Calculated properties

We ran DFT (r2SCAN) on Na5Ir2HF12 [P1, No. 1] and found that its ρ_calc is 4.74 g cm⁻³, its formation energy with respect to competing phases is 63 meV atom⁻¹ and its cohesive energy is 3.92 eV atom⁻¹.
We ran r2SCAN+rVV10 on Lu2SnI2 [P-3m1, No. 164] and found that its ρ_calc is 7.18 g cm⁻³, its formation energy with respect to competing phases is 20 meV atom⁻¹, its cohesive energy is 4.27 eV atom⁻¹ and its DOS at EF is 0.05 per eV per atom.
We ran DFT (r2SCAN) on RbHTe [P63mc] and found that its ρ_calc is 3.28 g cm⁻³, its formation energy with respect to competing phases is 71 meV atom⁻¹ and its cohesive energy is 2.40 eV atom⁻¹.
When PtSnSe [Pca21] is calculated with r2SCAN+rVV10, the ρ_calc is 10.48 g cm⁻³, the formation energy with respect to competing phases is -114 meV atom⁻¹ and the cohesive energy is 4.75 eV atom⁻¹.
We ran r2SCAN+rVV10 on La3Sb2Te [Immm] and found that its ρ_calc is 6.33 g cm⁻³, its formation energy with respect to competing phases is -3 meV atom⁻¹, its cohesive energy is 5.14 eV atom⁻¹ and its DOS at EF is 0.35 per eV per atom.
When Mn2FeCoNi [Cmmm, No. 65] is calculated with DFT (r2SCAN), the ρ_calc is 7.61 g cm⁻³, the cohesive energy is 4.26 eV atom⁻¹ and the DOS at EF is 0.50 per eV per atom.
When La2Th [R3m, No. 160] is calculated with DFT (r2SCAN), the ρ_calc is 7.99 g cm⁻³ and the cohesive energy is 4.55 eV atom⁻¹.
We ran optB86b-vdW on LuThO3Cl [P4/nmm, No. 129] and found that its ρ_calc is 8.59 g cm⁻³.
We ran r2SCAN+rVV10 on BiSbO3 [P2_1/m, No. 11] and found that its ρ_calc is 7.35 g cm⁻³, its formation energy with respect to competing phases is 85 meV atom⁻¹ and its cohesive energy is 4.13 eV atom⁻¹.
We ran r2SCAN+rVV10 on CaSiN2 [I-42d] and found that its ρ_calc is 3.36 g cm⁻³, its formation energy with respect to competing phases is -60 meV atom⁻¹ and its cohesive energy is 5.65 eV atom⁻¹.
When Be(OH)F [Pna2_1, No. 33] is calculated with r2SCAN+rVV10, the ρ_calc is 2.36 g cm⁻³, the formation energy with respect to competing phases is -25 meV atom⁻¹ and the cohesive energy is 5.00 eV atom⁻¹.
We ran r2SCAN+rVV10 on RbICl [I4/mmm, No. 139] and found that its ρ_calc is 3.51 g cm⁻³ and its cohesive energy is 2.71 eV atom⁻¹.
When AcPdH3 [Pm-3m, No. 221] is calculated with DFT (r2SCAN), the ρ_calc is 9.09 g cm⁻³, the formation energy with respect to competing phases is 97 meV atom⁻¹, the cohesive energy is 3.44 eV atom⁻¹ and the DOS at EF is 0.18 per eV per atom.
When CsAgZnTe2 [Cmme, No. 67] is calculated with r2SCAN+rVV10, the ρ_calc is 5.95 g cm⁻³ and the cohesive energy is 2.84 eV atom⁻¹.
We ran DFT (r2SCAN) on TbZrS2 [R-3m, No. 166] and found that its ρ_calc is 6.71 g cm⁻³, its formation energy with respect to competing phases is 152 meV atom⁻¹ and its DOS at EF is 0.45 per eV per atom.
When Cs2SnGeBr6 [Cm, No. 8] is calculated with r2SCAN+rVV10, the ρ_calc is 4.22 g cm⁻³, the formation energy with respect to competing phases is 21 meV atom⁻¹ and the cohesive energy is 3.09 eV atom⁻¹.